DFT results

Formula  Symmetry  System  Theory  Remark  Substitution energy E_sub [eV]
A15 Ta₃Sn  -  Sn-site Ca (CaSn), substituted fraction x = 1/8  BLYP  doubtful: it includes the strain energy of another functional's geometry  2.2
tetragonal Pt₃Al  P4/mbm  Pt-site Be (BePt) (site 3 of 3), substituted fraction x = 1/24  MS-B86bl  doubtful: it includes the strain energy of another functional's geometry  -0.3
Mg₂SiO₄  Fd-3m  Mg-site Ir (IrMg), substituted fraction x = 1/8  vdW-DF2  doubtful: it includes the strain energy of another functional's geometry  7.4
MgZn₃S₂Se₂  P3m1  Zn-site Ag (AgZn) (site 4 of 6), substituted fraction x = 1/18  GGA-PBEsol  -  2.0
Sc4Al3N7  Cm  S substituting for N (site 4 of 7), 1 in 21  r2SCAN+D3(BJ)  doubtful  2.4
GeSb₂Te₄  R3m  Sb-site Ti (TiSb) (site 1 of 2), substituted fraction x = 1/8  r2SCAN+rVV10  doubtful  -1.5
In₂Al₅Sb₇  I-4m2  Al-site Cd (CdAl) (site 3 of 3), substituted fraction x = 1/10  optB88-vdW  -  0.9
Cd₂InVAs₄  I-4  vanadium-site Mo (Mo_V), substituted fraction x = 1/4  DFT-LDA  doubtful: it includes the strain energy of another functional's geometry  0.7
Na₂GaI₃  Immm  I-site Br (BrI) (site 2 of 2), substituted fraction x = 1/27  r²SCAN  -  -0.4
CoTe  P4/nmm  Co-site Au (AuCo), substituted fraction x = 1/16  r²SCAN  doubtful: it includes the strain energy of another functional's geometry  0.5
In2Al4As5Sb  P3m1  Sn substituting for Al (site 2 of 4), 1 in 16  GGA-PBEsol  -  1.2
NiAs-type AlP  P6₃/mmc  Al-site Sn (SnAl), substituted fraction x = 1/36  GGA-PBEsol  -  1.3
ScIrGa  Pnma  Zn substituting for Ga, 1 in 8  r²SCAN  -  0.7
SrB₄O₇  Pmn2₁  O-site N (NO) (site 3 of 4), substituted fraction x = 1/28  SevenNet-0 (machine-learned potential)  -  4.9
Zn₃Ga₅  R-3m  Zn-site Ag (AgZn), substituted fraction x = 1/12  MACE-MPA-0 (machine-learned potential)  -  -0.1
In₅P₂AsSb₂  F222  In-site Zn (ZnIn) (next to 4 Sb), substituted fraction x = 1/15  r²SCAN  -  0.4
Cu3SbSe4  I-42m  In substituting for Sb, 1 in 4  GGA-PBEsol  -  -1.1
M'-YTaO4  P2/c  Sn substituting for Ta, 1 in 4  r2SCAN+D3(BJ)-ATM  doubtful: it includes the strain energy of another functional's geometry  7.2
RaAl2Te4  I422, tetragonal  radium-site yttrium, site fraction 1/4  r²SCAN  doubtful  2.7
Ga₆AlAs₄Sb₃  P1  As-site Sn (SnAs) (site 2 of 4), substituted fraction x = 1/8  BEEF-vdW  doubtful: it includes the strain energy of another functional's geometry  1.1
NiB₂SiO₆  R-3  Ni-site Bi (BiNi), substituted fraction x = 1/7  r²SCAN  -  3.2
Zr₃GeO₈  I-42m  Ge-site Li (LiGe), substituted fraction x = 1/4  r2SCAN+rVV10  -  7.3
FeZnSn2O6  R3  Ga substituting for Fe, 1 in 4  r2SCAN+rVV10  doubtful: the cells may differ in a second way, such as a distortion that only some of them made, so their differences needn't come from the stated change  -1.1
FeCu₂Al₄  I4/mmm  Al-site Ga (GaAl), substituted fraction x = 1/20  PET-OMAD-S (machine-learned potential)  -  0.2